DFT results

Calculations on adsorbed Ru(CO) on Ru(10-11) with rev-vdW-DF2 yield a net atoms-in-molecules (AIM) charge of the adsorbate of -0.40 e, an adsorption-induced work function change at a coverage of one adsorbate per 0.93 nm² of 0.02 eV and a highest harmonic vibrational frequency of the adsorbate of 1482 cm-1.

With r2SCAN+rVV10, we obtain for GaEt3 adsorbed on α-cristobalite SiO2(101) with 2.4 OSiMe3 and 2.4 OH per nm² (not dissociated, surface concentration 0.61E14 cm-2) (remark: distant slab atoms move, so it may depend on the cell's size; one of several forms of this termination) a net QTAIM charge of the adsorbate of -0.01 e and a VL shift upon adsorption of 0.14 eV.

Calculations on (CH3)3CN adsorbed on Mo(111) with rev-vdW-DF2 yield a net atoms-in-molecules (AIM) charge of the adsorbate of -1.01 e, an adsorption-induced work function change at a coverage of one adsorbate per 1.2 nm² of -0.61 eV and a highest harmonic vibrational frequency of the adsorbate of 3000 cm-1.

Calculations on SiN(CH3)2 adsorbed on W(110) with rev-vdW-DF2 yield a net atoms-in-molecules (AIM) charge of the adsorbate of -0.15 e, an adsorption-induced work function change at a coverage of one adsorbate per 1.14 nm² of -0.61 eV and a highest harmonic vibrational frequency of the adsorbate of 3007 cm-1.

Calculations on NiCl/NiSi(010) (Ni/Si-terminated, axis convention b < a < c) with rev-vdW-DF2 yield a net atoms-in-molecules (AIM) charge of the adsorbate of -0.67 e, an adsorption-induced work function change at a coverage of one adsorbate per 1.16 nm² of 0.28 eV and a highest harmonic vibrational frequency of the adsorbate of 337 cm-1.

Calculations on ClF3 on bare TiO2 anatase (101) (not dissociated, surface concentration 0.86E14 cm-2) with r2SCAN+rVV10 (remark: at best metastable, as a reacted form is lower in r2SCAN+rVV10) yield a net QTAIM charge of the adsorbate of -0.27 e and a VL shift upon adsorption of 0.31 eV.

Calculations on adsorbed C2H4 on a fluorinated wz-ZnO (10-10) surface carrying 11.9 F atoms per nm² (not dissociated, surface concentration 0.75E14 cm-2) with r2SCAN+rVV10 (remark: the surface is metastable, as it has a lower form; a bond of the surface opens) yield a net QTAIM charge of the adsorbate of 0.17 e and a VL shift upon adsorption of -1.09 eV.

Calculations on an adsorbed H atom on Si-terminated tetragonal MoSi2(112) in the presence of preadsorbed N (7.3 atoms nm⁻²) (in-plane cell area 1.24 nm²) with rev-vdW-DF2 (remark: the surface itself rearranges; the layer has a lower arrangement that the search missed; may include a further rebuilding of the surface) yield a net atoms-in-molecules (AIM) charge of the adsorbate of -0.62 e, a work function shift upon adsorption of 0.06 eV and a highest harmonic vibrational frequency of the adsorbate of 2090 cm-1.

With rev-vdW-DF2, we obtain for adsorbed BH2 on Cu(111) a net atoms-in-molecules (AIM) charge of the adsorbate of -0.20 e, an adsorption-induced work function change at a coverage of one adsorbate per 0.9 nm² of 0.03 eV and a highest harmonic vibrational frequency of the adsorbate of 2537 cm-1.

Calculations on AlHCl adsorbed on Ir(111) with rev-vdW-DF2 (remark: a bond is so stretched that an adsorbate may be little more than its pieces) yield a net atoms-in-molecules (AIM) charge of the adsorbate of 1.18 e, an adsorption-induced work function change at a coverage of one adsorbate per 1.03 nm² of 0.12 eV and a highest harmonic vibrational frequency of the adsorbate of 2021 cm-1.

Calculations on MoCl5 adsorbed on Si(100)-(2×1), with one Cl on each dimer atom (coverage 0.85 per nm², intact) with r2SCAN+rVV10 yield a net QTAIM charge of the adsorbate of -0.01 e, a VL shift upon adsorption of 0.19 eV and an absolute Hirshfeld spin moment of the adsorbate of 1.00 Bohr magnetons.

With rev-vdW-DF2, we obtain for adsorbed CH2CC on Rh(211) a net atoms-in-molecules (AIM) charge of the adsorbate of -0.49 e, an adsorption-induced work function change at a coverage of one adsorbate per 1.07 nm² of -0.22 eV and a highest harmonic vibrational frequency of the adsorbate of 3091 cm-1.

With r2SCAN+rVV10, we obtain for Al(OiPr)3 adsorbed on hydroxylated α-Al2O3(0001), with 15.3 bridging OH per nm² (not dissociated, surface concentration 0.73E14 cm-2) a net QTAIM charge of the adsorbate of 0.05 e and a VL shift upon adsorption of 0.14 eV.

Calculations on NH2 adsorbed on a freestanding MoS2 monolayer with one S vacancy per 16 top-layer S sites (not dissociated, surface concentration 0.72E14 cm-2) with r2SCAN+rVV10 yield a net QTAIM charge of the adsorbate of -0.44 e, a VL shift upon adsorption of -0.19 eV and an absolute Hirshfeld spin moment of the adsorbate of 0.06 Bohr magnetons.

Calculations on a CH3CH2CH2CH2 surface species on ScSi(010) with Sc and Si in the topmost layer (axis lengths c < a < b) with rev-vdW-DF2 yield a net atoms-in-molecules (AIM) charge of the adsorbate of -0.67 e, an adsorption-induced work function change at a coverage of one adsorbate per 1.16 nm² of -0.09 eV and a highest harmonic vibrational frequency of the adsorbate of 3011 cm-1.

With rev-vdW-DF2, we obtain for the Ta(NH2)Br3 adsorbate on an ε-TaN(10-11) slab with N termination (remark: some starts fell apart, so it may be short-lived) a net atoms-in-molecules (AIM) charge of the adsorbate of -0.75 e, an adsorption-induced work function change at a coverage of one adsorbate per 1.12 nm² of -0.08 eV and a highest harmonic vibrational frequency of the adsorbate of 3426 cm-1.

With r2SCAN+rVV10, we obtain for WF6 adsorbed on freestanding monolayer h-BN (not dissociated, surface concentration 0.74E14 cm-2) a net QTAIM charge of the adsorbate of -0.03 e and a VL shift upon adsorption of 0.00 eV.

With r2SCAN+rVV10, we obtain for atomic H adsorbed on Ge(100)-(2×1), with one SH and one H on each dimer, and every SH on the same side of the row (coverage of 0.78 nm⁻²) (remark: a bond of the surface opens) a net QTAIM charge of the adsorbate of -0.32 e, a VL shift upon adsorption of -0.07 eV and an absolute Hirshfeld spin moment of the adsorbate of 0.01 Bohr magnetons.

Calculations on HNEt2 adsorbed on bare monoclinic ZrO2(-111) (coverage 0.75 per nm², intact) with r2SCAN+rVV10 yield a net QTAIM charge of the adsorbate of 0.07 e and a VL shift upon adsorption of -0.78 eV.

With r2SCAN+rVV10, we obtain for SiMe2Cl2 adsorbed on bare CoSi2(111), ending in a Si-Co-Si trilayer (not dissociated, surface concentration 0.91E14 cm-2) (remark: at best metastable, as a reacted form is lower in r2SCAN+rVV10) a net QTAIM charge of the adsorbate of -0.03 e and a Δφ upon adsorption of -0.61 eV.

Calculations on SiH3(NMe2) adsorbed on bare monoclinic HfO2(001) (coverage 0.95 per nm², intact) with r2SCAN+rVV10 (remark: the surface is metastable, as it has a lower form; at best metastable, as a reacted form is lower in r2SCAN+rVV10; a bond of the surface opens) yield a net QTAIM charge of the adsorbate of 0.24 e and a VL shift upon adsorption of -0.62 eV.

With rev-vdW-DF2, we obtain for Ni(CH2CHCH2)Cp adsorbed on Al/Ni-terminated NiAl(110) precovered with 12.8 Al per nm² (0.94 nm² cell) a net atoms-in-molecules (AIM) charge of the adsorbate of -0.02 e, a work function shift upon adsorption of -1.41 eV and a highest harmonic vibrational frequency of the adsorbate of 3149 cm-1.

With rev-vdW-DF2, we obtain for IrH(PF3)4 adsorbed on Si-terminated IrSi(011) (axes b < a < c) precovered with 5.1 Cl per nm² (in-plane cell area 1.57 nm²) a net atoms-in-molecules (AIM) charge of the adsorbate of -0.03 e, a work function shift upon adsorption of 0.06 eV and a highest harmonic vibrational frequency of the adsorbate of 2067 cm-1.